Calculated properties

When Ta3W3Mo(11-20) surface (#160) (11.3 Å film) is calculated with DFT-HSE06 (remark: doubtful: it includes the strain energy of another functional's geometry), the surface energy is 3.17 J/m².